First-principles data

Q: What does r²SCAN+rVV10 give for a Pca2_1 Hf0.5Zr0.5O2 (001) slab in vacuum (3 cation layers) (polarization along the c axis, alternating Hf/Zr layers, per 26 Å² surface cell: 2 adsorbed H2O per side, 1 H⁺ moved from the positive to the negative side) (remark: not checked against measurements)?
A: The effective coordination number (ECoN) of cation layer 1 from the positive polar face is 6.8, the effective coordination number (ECoN) of cation layer 2 from the positive polar face is 6.7 and the effective coordination number (ECoN) of cation layer 3 from the positive polar face is 6.8.

Q: What does r²SCAN+rVV10 give for a Pca2_1 ZrO2 (011) slab in vacuum (8 cation layers) (polar c axis, coverage of 1 HCl per 38 Å² on each face) (remark: not checked against measurements; it may have no barrier to the lower form; only metastable)?
A: The effective coordination number (ECoN) of cation layer 1 from the positive polar face is 5.8, the effective coordination number (ECoN) of cation layer 2 from the positive polar face is 6.9, the effective coordination number (ECoN) of cation layer 3 from the positive polar face is 6.3, the effective coordination number (ECoN) of cation layer 4 from the positive polar face is 6.4, the effective coordination number (ECoN) of cation layer 5 from the positive polar face is 6.3 and the effective coordination number (ECoN) of cation layer 6 from the positive polar face is 6.5.

Q: What does r²SCAN+rVV10 give for a freestanding (001)-oriented monoclinic HfO2 (P21/c) thin film with a thickness of 6 cation layers (each surface carrying 2 added HCl per 26 Å²) (remark: not checked against measurements)?
A: The effective coordination number in cation layer 1 from the surface, averaged over both faces is 6.7, the effective coordination number in cation layer 2 from the surface, averaged over both faces is 6.6 and the effective coordination number in cation layer 3 from the surface, averaged over both faces is 6.7.